Computed values

Within AMSET without the carriers' screening of phonons (r²SCAN's bands fitted to HSE06's, without spin-orbit coupling), NaSrHgBi [P42/mmc] (temperature: 300, bands: hse06, carriers: holes, doping: 19) is found to have a Seebeck coefficient with 10¹⁹ holes per cm³ at 300 K by AMSET of 231 μV/K, a peak power factor with holes at 300 K by AMSET of 32.5 μW/(cm K²), a peak power factor with holes at 300 K by AMSET along the best axis of 41.2 μW/(cm K²), a ratio of the best axis's peak power factor with holes at 300 K by AMSET to the worst axis's at that doping of 2.7 and a peak figure of merit with holes at 300 K for an assumed lattice of 0.39.